PBEsol on HSE06 geometries predicts that the complex formed by Cl replacing C and P replacing Si in 4H-SiC in P6_3mc (4H polytype, charge -1, spin 1/2, on the hexagonal site of C and the quasi-cubic site of Si, about C1 symmetry, nucleus: C with 4 Si at 1.84 to 1.89 Å, 1.84 Å from the atom with the most spin) (remark: rough, as it's sensitive to the k-mesh) has a carbon-13 contact hyperfine coupling of 19.5 MHz and an anisotropic ¹³C HFC A_aniso (A∥ = A_iso + 2A_aniso) of 2.58 MHz. PBEsol on HSE06 geometries gives the complex formed by substitutional Ge and substitutional N in diamond (C) (charge 0, spin 1/2, about Cs symmetry, nucleus: C with 4 C at 1.54 to 1.55 Å, 2.52 Å from the atom with the most spin, mean of 2 alike) a carbon-13 contact hyperfine coupling of 11.2 MHz, an anisotropic ¹³C HFC A_aniso (A∥ = A_iso + 2A_aniso) of 1.10 MHz and a Voronoi spin population of the atom of 0.009 electrons.